bulk diffusion of Al in Cu by RPBE+D4 (remark: the same calculation in r2SCAN missed its lab check) => energy difference between substitutional Al and the most stable state of Al there 0.00 eV, energy difference between the substitutional Al–vacancy pair on Cu sites and the most stable state of Al there 1.66 eV
Al diffusion along the coincidence interface of Cu(111) with Al-terminated α-Al2O3(0001), near-coincidence 13:4 cell, rotated through 13.9°, Al2O3 layer under -4.2% and -4.2% in-plane strain by r²SCAN (remark: this method missed its lab check; an idealized interface; the cell's two interfaces act on each other across the thin layer) => energy difference between substitutional Al and the most stable state of Al there 0.09 eV, ΔE_int for Al (interstitial or interstitialcy, relative to the most stable Al state there) 0.94 eV